With PBE, we obtain for Ga2Al2SnO8 [#12] an electron effective mass of 0.31 m_0.
Calculations on ordered PbS0.75Se0.125Te0.125 [#166] ([0001] axis strained uniaxially by -1%) with PBE yield an electron effective mass of 0.15 m_0.
With PBEsol, we obtain for Si3N4 [#227] (constrained to the Ge3N4 lattice) an electron effective mass of 0.39 m_0. In the lab, Si3N4 (amorphous) shows an electron mass of 0.5 m_e (film, approximate value).
With LDA, we obtain for ordered W0.5Mo0.5S2 [#6] (under biaxial strain of +1% in the (001) plane, other dimensions fixed) (remark: doubtful) an electron effective mass of 0.59 m_0.
Calculations on ordered AlP0.25As0.5Sb0.25 [#25] (biaxially strained by +1% in the (001) plane) with PBEsol yield an electron effective mass of 0.27 m_0.
Calculations on BaSrTi2O6 [Amm2] with PBEsol yield an electron effective mass of 0.63 m_0.
With PBEsol, we obtain for LiGdSe2 [#166] an electron effective mass of 0.36 m_0.
Calculations on ordered AlAs0.75Sb0.25 [#8] (biaxially strained by +1.5% in the (010) plane) with PBEsol (remark: doubtful) yield an electron effective mass of 0.10 m_0.
With PBEsol, we obtain for ordered Mg0.5Zn0.5O [#8] (12 GPa) an electron effective mass of 0.28 m_0.
With PBE, we obtain for ordered Ba0.5Sr0.5HfO3 [#123] (biaxially strained by +1.6% in the (001) plane) an electron effective mass of 0.50 m_0.
Calculations on SnSiO4 [I-4m2] with r2SCAN yield an electron effective mass of 0.32 m_0.
Calculations on 2H-WSe2 (biaxially strained by -0.75% in the (0001) plane) with r2SCAN yield an electron effective mass of 0.46 m_0.